Simulation summary

Compound & Symmetry & Theory & Result & measured \\
\hline
BaPb$_{2}$PdO$_{4}$ & #139 & r²SCAN & mass per unit volume 8.923 g/cm^3; average nearest-neighbour interatomic distance 2.266 Å; cell length a 6.349 Å; lattice constant c 6.668 Å; mean Ba–neighbor distance (4 nearest neighbors) 2.483 Å; mean Pb–neighbor distance (4 nearest neighbors) 2.806 Å & - \\
NbCrMo & #74 & r²SCAN & mass per unit volume 8.623 g/cm^3; average nearest-neighbour interatomic distance 2.659 Å; cell length a 5.021 Å; unit-cell parameter b 5.185 Å; lattice constant c 7.126 Å; mean Cr–neighbor distance (6 nearest neighbors) 2.527 Å & - \\
Zr5Ti3Se8 & Cm & r²SCAN & mass per unit volume 6.529 g/cm^3; average nearest-neighbour interatomic distance 2.658 Å; cell length a 12.86 Å; unit-cell parameter b 7.068 Å; lattice constant c 9.411 Å; β angle of the conventional unit cell 132.9 deg & - \\
MgCdTeS & #8 & r²SCAN & mass per unit volume 4.260 g/cm^3; average nearest-neighbour interatomic distance 2.566 Å; cell length a 14.44 Å; unit-cell parameter b 4.354 Å; lattice constant c 7.476 Å; β angle of the conventional unit cell 100.6 deg & - \\
Zr$_{3}$TiTa$_{6}$Si$_{8}$ & #1 & r²SCAN & mass per unit volume 9.246 g/cm^3; average nearest-neighbour interatomic distance 2.550 Å; cell length a 6.665 Å; unit-cell parameter b 6.823 Å; lattice constant c 6.826 Å; mean Ti–neighbor distance (12 nearest neighbors) 2.982 Å & - \\
MgCd2Hg2O5 & C2/m & r²SCAN & mass per unit volume 9.268 g/cm^3; average nearest-neighbour interatomic distance 2.216 Å; cell length a 10.52 Å; unit-cell parameter b 4.644 Å; lattice constant c 7.260 Å; β angle of the conventional unit cell 132.5 deg & - \\
Sc3Pd2AlGa3 & P-6 & r²SCAN & mass per unit volume 6.171 g/cm^3; average nearest-neighbour interatomic distance 2.672 Å; mean Ga–neighbor distance (4 nearest neighbors) 2.646 Å; mean Al–neighbor distance (4 nearest neighbors) 2.711 Å & - \\
Mg2LaPt & Cmcm & r²SCAN & mass per unit volume 6.770 g/cm^3; average nearest-neighbour interatomic distance 2.840 Å; cell length a 4.318 Å; unit-cell parameter b 10.46 Å; lattice constant c 8.308 Å; mean Pt–neighbor distance (9 nearest neighbors) 2.891 Å & - \\
Y$_{4}$Fe$_{4}$InGa & #12 & r²SCAN & mass per unit volume 6.338 g/cm^3; average nearest-neighbour interatomic distance 2.540 Å; cell length a 7.360 Å; unit-cell parameter b 8.299 Å; lattice constant c 6.795 Å; β angle of the conventional unit cell 105.4 deg & - \\
ZnSe & #5 & rev-vdW-DF2 & mass per unit volume 5.729 g/cm^3; average nearest-neighbour interatomic distance 2.506 Å; mean Zn–neighbor distance (2 nearest neighbors) 2.506 Å & ZnSe (F-43m): density = 5.26 g/cm³ (300 K) \\
TaNb$_{3}$Fe$_{4}$Co$_{4}$Ga$_{4}$ & #215 & GGA-PBEsol & mass per unit volume 9.883 g/cm^3; average nearest-neighbour interatomic distance 2.535 Å; cell length a 5.860 Å; mean Nb–neighbor distance (8 nearest neighbors) 2.538 Å; mean Ta–neighbor distance (8 nearest neighbors) 2.536 Å & - \\
Ru3RhCo5 & Fmm2 & r²SCAN & mass per unit volume 10.50 g/cm^3; average nearest-neighbour interatomic distance 2.515 Å; cell length a 3.608 Å; unit-cell parameter b 11.07 Å; lattice constant c 11.10 Å; mean Rh–neighbor distance (12 nearest neighbors) 2.613 Å & - \\
LaYCoIn & #36 & r²SCAN & mass per unit volume 6.602 g/cm^3; average nearest-neighbour interatomic distance 2.646 Å; cell length a 3.783 Å; unit-cell parameter b 15.13 Å; lattice constant c 7.058 Å; mean La–neighbor distance (2 nearest neighbors) 2.534 Å & - \\
LuScNiGa & I4/mmm & r²SCAN & mass per unit volume 7.894 g/cm^3; average nearest-neighbour interatomic distance 2.831 Å; cell length a 4.650 Å; lattice constant c 13.55 Å; mean Sc–neighbor distance (14 nearest neighbors) 3.064 Å; mean Lu–neighbor distance (14 nearest neighbors) 3.074 Å & - \\
W2FeB2 & P4/mbm & GGA-PBEsol & mass per unit volume 14.36 g/cm^3; average nearest-neighbour interatomic distance 2.118 Å; cell length a 5.711 Å; lattice constant c 3.156 Å; mean W–neighbor distance (6 nearest neighbors) 2.319 Å & a = 5.69, c = 3.162 Å (U3Si2 type, high-temperature phase) \\
MgHg$_{2}$O$_{3}$ & #1 & r2SCAN+D3(BJ) & mass per unit volume 9.395 g/cm^3; average nearest-neighbour interatomic distance 2.040 Å; cell length a 3.319 Å; unit-cell parameter b 5.950 Å; lattice constant c 8.794 Å; mean Hg–neighbor distance (2 nearest neighbors) 2.100 Å & - \\
W$_{3}$S$_{2}$Te$_{2}$Se$_{2}$ & #44 & r2SCAN+rVV10 & mass per unit volume 8.602 g/cm^3; average nearest-neighbour interatomic distance 2.535 Å; cell length a 3.329 Å; unit-cell parameter b 41.51 Å; lattice constant c 5.749 Å; mean Se–neighbor distance (3 nearest neighbors) 2.521 Å & - \\
Ni$_{5}$Pd$_{3}$Cu$_{4}$Sn$_{4}$ & #47 & r²SCAN & mass per unit volume 10.01 g/cm^3; average nearest-neighbour interatomic distance 2.662 Å; cell length a 3.776 Å; unit-cell parameter b 7.639 Å; lattice constant c 7.719 Å; mean Pd–neighbor distance (12 nearest neighbors) 2.710 Å & - \\
Y$_{2}$LuAlN & #123 & r²SCAN & mass per unit volume 6.213 g/cm^3; average nearest-neighbour interatomic distance 2.546 Å; mean Y–neighbor distance (2 nearest neighbors) 2.380 Å; mean Lu–neighbor distance (2 nearest neighbors) 2.323 Å & - \\
HfSnPtS$_{2}$Se$_{4}$ & #8 & r2SCAN+D3(BJ) & mass per unit volume 6.891 g/cm^3; average nearest-neighbour interatomic distance 2.527 Å; cell length a 13.77 Å; unit-cell parameter b 3.701 Å; lattice constant c 8.570 Å; β angle of the conventional unit cell 105.8 deg & - \\
NiI3 & P321 & GGA-PBEsol & mass per unit volume 6.183 g/cm^3; average nearest-neighbour interatomic distance 2.614 Å; cell length a 6.668 Å; lattice constant c 9.195 Å; mean Ni–neighbor distance (6 nearest neighbors) 2.632 Å & - \\
AlIn$_{3}$O$_{6}$ & #44 & HSE & mass per unit volume 6.109 g/cm^3; average nearest-neighbour interatomic distance 1.997 Å; cell length a 3.164 Å; unit-cell parameter b 24.24 Å; lattice constant c 6.627 Å; mean Al–neighbor distance (5 nearest neighbors) 1.949 Å & - \\
In$_{4}$Sn$_{4}$BiSb$_{3}$ & #156 & r²SCAN & mass per unit volume 7.005 g/cm^3; average nearest-neighbour interatomic distance 3.034 Å; cell length a 8.672 Å; lattice constant c 5.490 Å; mean Sb–neighbor distance (6 nearest neighbors) 3.050 Å; mean Bi–neighbor distance (6 nearest neighbors) 3.119 Å & - \\
Pd$_{3}$Pt$_{3}$NiSn & #38 & r²SCAN & mass per unit volume 14.83 g/cm^3; average nearest-neighbour interatomic distance 2.733 Å; cell length a 3.910 Å; unit-cell parameter b 7.866 Å; lattice constant c 7.879 Å; mean Pd–neighbor distance (12 nearest neighbors) 2.778 Å & - \\
InGa$_{7}$ & #139 & r²SCAN & mass per unit volume 6.568 g/cm^3; average nearest-neighbour interatomic distance 2.888 Å; cell length a 5.777 Å; lattice constant c 9.135 Å; mean In–neighbor distance (12 nearest neighbors) 3.005 Å; mean Ga–neighbor distance (12 nearest neighbors) 3.005 Å & - \\
Ca$_{4}$H$_{2}$F$_{2}$Br$_{3}$Cl & #42 & r2SCAN+D3(BJ) & mass per unit volume 3.477 g/cm^3; average nearest-neighbour interatomic distance 2.537 Å; cell length a 7.652 Å; unit-cell parameter b 7.661 Å; lattice constant c 15.49 Å; mean Br–neighbor distance (8 nearest neighbors) 3.136 Å & - \\
SrCa3Al4O10 & P1 & HSE & mass per unit volume 3.776 g/cm^3; average nearest-neighbour interatomic distance 1.932 Å; cell length a 5.272 Å; unit-cell parameter b 5.436 Å; lattice constant c 8.196 Å; mean Ca–neighbor distance (7 nearest neighbors) 2.433 Å & - \\
Hf4AgPd3Cu4 & I4mm & GGA-PBEsol & mass per unit volume 12.23 g/cm^3; average nearest-neighbour interatomic distance 2.723 Å; cell length a 4.749 Å; lattice constant c 16.80 Å; mean Pd–neighbor distance (10 nearest neighbors) 2.776 Å; mean Ag–neighbor distance (10 nearest neighbors) 2.794 Å & - \\
La$_{2}$GdAl$_{3}$F$_{18}$ & #71 & GGA-PBEsol & mass per unit volume 3.465 g/cm^3; average nearest-neighbour interatomic distance 1.870 Å; cell length a 5.781 Å; unit-cell parameter b 8.184 Å; lattice constant c 17.38 Å; mean La–neighbor distance (6 nearest neighbors) 2.306 Å & - \\
Sc$_{10}$Sb$_{3}$As$_{5}$Se$_{2}$ & #6 & r²SCAN & mass per unit volume 5.089 g/cm^3; average nearest-neighbour interatomic distance 2.733 Å; cell length a 8.835 Å; unit-cell parameter b 5.617 Å; lattice constant c 8.860 Å; β angle of the conventional unit cell 90.10 deg & - \\
Cu$_{4}$Ag$_{2}$Al$_{9}$ & #5 & r²SCAN & mass per unit volume 5.391 g/cm^3; average nearest-neighbour interatomic distance 2.594 Å; cell length a 4.765 Å; unit-cell parameter b 13.46 Å; lattice constant c 6.859 Å; β angle of the conventional unit cell 93.28 deg & - \\
Hf$_{2}$PtS$_{2}$Te$_{4}$ & #8 & r2SCAN+D3(BJ) & mass per unit volume 7.652 g/cm^3; average nearest-neighbour interatomic distance 2.577 Å; cell length a 14.51 Å; unit-cell parameter b 3.836 Å; lattice constant c 9.292 Å; β angle of the conventional unit cell 109.1 deg & - \\